DFT results

Calculations on InAl2Sn in Fm-3m with GGA-PBEsol yield an elastic constant C11 of 47.95 GPa, an elastic constant C12 of 60.65 GPa, an elastic constant C44 of 13.99 GPa, a Drude plasma energy (mean over directions) of 11.44 eV and a resistivity times mean free path, ρλ (mean over directions) of 5.801 10⁻¹⁶ Ω m².
Calculations on Ca2ZnCdSi2 in C2/m with GGA-PBEsol (remark: doubtful: the cell and its end members may not have kept one structure) yield an energy of mixing from CaZnSi and CaCdSi in the P63/mmc structure of 7.155 meV/atom.